At the HSE level, CsTbMnS3 (space group Cmcm) (remark: 4f levels left out) shows a computed E<sub>g</sub> of 3.10 eV. According to r²SCAN, Sc<sub>13</sub>N<sub>15</sub> (space group P4/mmm) has a mean atomic volume of 11.8 Å3/atom.